{"formula": "3-atom Al cluster on TiN(111) terminated by a complete O layer at the positions of the next N layer", "case": "without surface reaction", "xc": "DFT (PBEsol)", "remark": "the same calculation in r2SCAN+rVV10 missed its lab check; an idealized termination", "energy of the heaped or upright form less the flat-lying form [eV]": 0.60}
{"formula": "Ir_6 on clean TiC(100)", "case": "without surface reaction", "xc": "RPBE", "remark": "the same calculation in r2SCAN+rVV10 missed its lab check; a larger cell may hold a lower, longer shape", "energy of the heaped or upright form less the flat-lying form [eV]": 0.82}